Calculated properties

compound	symmetry	theory	shear modulus [GPa]	Young's modulus [GPa]	Poisson ratio	density [g/cm³]	hydrostatic bulk modulus [GPa]	universal anisotropy index
Ag3Sc3HfSe8	R-3m	r²SCAN	16.6	45.5	0.37	6.03	57.0	5.2
Y10RhCd3	P63/mmc	r²SCAN	25.5	66.0	0.29	5.53	53.4	0.28
Zn3MnS4	P3m1	r²SCAN	29.5	78.1	0.32	3.93	72.9	0.25
ZnMn2GeO6	R3	r²SCAN+U	67.8	181	0.33	5.62	175	1.1